With r2SCAN+rVV10, we obtain for an F atom (bonded to C; one of 3 alike) of intact adsorbed CF3COOH on monoclinic ZrO2(-111) hydroxylated to 4.5 bridged OH groups/nm² (adsorbate coverage of 0.75 per nm²) (remark: at best metastable, as a reacted form is lower; a bond of the surface opens) a F–C bond length of 1.35 Å and a height relative to the topmost heavy atom of the surface before adsorption of 1.7 Å.